When orthorhombic AlNi<sub>9</sub>B<sub>8</sub> (Cmcm) is calculated with r2SCAN, the resistivity times mean free path along worst axis is 23.7 ×10⁻¹⁶ Ω m².
We ran r2SCAN on orthorhombic Fe<sub>2</sub>MgB<sub>6</sub> (Immm) and found that its resistivity times mean free path along worst axis is 64.4 ×10⁻¹⁶ Ω m².
When tetragonal Pt<sub>9</sub>Zr<sub>2</sub>Hf (P4/mmm) is calculated with r2SCAN, the resistivity times mean free path along worst axis is 75.0 ×10⁻¹⁶ Ω m².
When hexagonal Sn<sub>2</sub>InCo<sub>3</sub> (P6/mmm) is calculated with r2SCAN, the resistivity times mean free path along worst axis is 35.3 ×10⁻¹⁶ Ω m².
When tetragonal Au<sub>3</sub>Cu<sub>2</sub>Ta (P4/mmm) is calculated with r2SCAN, the resistivity times mean free path along worst axis is 12.9 ×10⁻¹⁶ Ω m².
When rhombohedral Cr<sub>2</sub>W<sub>3</sub>V<sub>2</sub> (R-3m) is calculated with r2SCAN, the resistivity times mean free path along worst axis is 13.7 ×10⁻¹⁶ Ω m² and the spin polarisation of current is 25 %.
We ran r2SCAN on monoclinic Ag<sub>2</sub>NiLa<sub>8</sub> (C2/m) and found that its resistivity times mean free path along worst axis is 34.7 ×10⁻¹⁶ Ω m².
We ran r2SCAN on rhombohedral Al<sub>2</sub>Zn<sub>4</sub>MgBa (R-3m) and found that its resistivity times mean free path along worst axis is 32.9 ×10⁻¹⁶ Ω m².
When monoclinic CuPdY<sub>2</sub> (P2<sub>1</sub>/m) is calculated with r2SCAN, the resistivity times mean free path along worst axis is 27.6 ×10⁻¹⁶ Ω m².
When tetragonal Ru<sub>2</sub>TaMg (P4/mmm) is calculated with r2SCAN, the resistivity times mean free path along worst axis is 13.8 ×10⁻¹⁶ Ω m².
We ran r2SCAN on tetragonal PtIr<sub>9</sub>Rh<sub>2</sub> (P4/mmm) and found that its resistivity times mean free path along worst axis is 4.68 ×10⁻¹⁶ Ω m².
We ran r2SCAN on Pu2H2TeSe (P-3m1) and found that its resistivity times mean free path along worst axis is 231 ×10⁻¹⁶ Ω m² and its spin polarisation of current is 100 %.
We ran r2SCAN on tetragonal Zn<sub>2</sub>Pd<sub>9</sub>Sb (P4/mmm) and found that its resistivity times mean free path along worst axis is 12.8 ×10⁻¹⁶ Ω m².
When BaMgAlSi2 (I-4m2) is calculated with r2SCAN, the resistivity times mean free path along worst axis is 31.1 ×10⁻¹⁶ Ω m².
When TaPdSe5 (Cmcm) is calculated with r2SCAN+rVV10, the resistivity times mean free path along worst axis is 639 ×10⁻¹⁶ Ω m².
When tetragonal Ti<sub>3</sub>Te (I-4) is calculated with r2SCAN, the resistivity times mean free path along worst axis is 41.0 ×10⁻¹⁶ Ω m² and the spin polarisation of current is 0.0 %.
When NbPt6Sn (P4/mmm) is calculated with r2SCAN, the resistivity times mean free path along worst axis is 19.4 ×10⁻¹⁶ Ω m².
We ran r2SCAN on tetragonal AlRu<sub>2</sub>P (P4/mmm) and found that its resistivity times mean free path along worst axis is 24.4 ×10⁻¹⁶ Ω m².
We ran r2SCAN on tetragonal W<sub>2</sub>VTa<sub>3</sub> (P4/mmm) and found that its resistivity times mean free path along worst axis is 18.2 ×10⁻¹⁶ Ω m².
When monoclinic AuLa<sub>4</sub>TeSe<sub>2</sub> (P2/m) is calculated with r2SCAN+rVV10, the resistivity times mean free path along worst axis is 34.5 ×10⁻¹⁶ Ω m² and the spin polarisation of current is -4 %.
We ran r2SCAN on Zr2PdAl3 (R-3m) and found that its resistivity times mean free path along worst axis is 16.3 ×10⁻¹⁶ Ω m² and its spin polarisation of current is -10 %.
We ran r2SCAN on orthorhombic AlPt<sub>2</sub>PdZr<sub>3</sub>Mg<sub>2</sub> (Amm2) and found that its resistivity times mean free path along worst axis is 32.2 ×10⁻¹⁶ Ω m².
We ran r2SCAN on tetragonal SnTiZr (P4/nmm) and found that its resistivity times mean free path along worst axis is 36.7 ×10⁻¹⁶ Ω m² and its spin polarisation of current is -1 %.
We ran r2SCAN on monoclinic Sn<sub>2</sub>CuCa<sub>8</sub> (C2/m) and found that its resistivity times mean free path along worst axis is 67.4 ×10⁻¹⁶ Ω m².